Simulation summary

- bare Pt(111) slab, one impact of a neutral 6.8 eV Xe atom, incident at 30° from the normal, on a line that passes 0.61 Å from Pt at the top and 0.42 Å from Pt 2.3 Å below the top, slab at 0 K, depths below the host's highest atom, negative above it: r2SCAN molecular dynamics (remark: one trajectory, not a mean) distance from the projectile to the nearest atom at 118.7 fs 2.14 Å, distance from the projectile to the nearest atom at 160.2 fs 2.94 Å, distance from the projectile to the nearest atom at 196.2 fs 3.48 Å, distance from the projectile to the nearest atom at 232.2 fs 3.86 Å, distance from the projectile to the nearest atom at 268.2 fs 4.26 Å, distance from the projectile to the nearest atom at 304.2 fs 4.71 Å